Simulation summary

DFT-r2SCAN gives inverse Heusler Mn2CoSi a heat of formation of -0.32 eV per atom.

PBEsol+DMFT at 600 K gives HgTi3N2 in No. 194 a share of the density of states projected onto magnetic ions at the poorer gap edge in dynamical mean-field theory (0 if there is no gap or a wide band sets it) of 0.00 %.